## Ca3N2 (space group R32)
DFT (r2SCAN) results
ε∞: 6.25
lowest optical phonon frequency at Γ: 153 cm^-1
ω_max(Γ) with LO–TO splitting: 500 cm^-1

## Fe2TiO5 (space group C2/m)
HSE06, on the structure from r²SCAN+U results
ε∞: 4.73

## Ge2SeS (space group Pmc21)
DFT (r2SCAN) results
ε∞: 11.83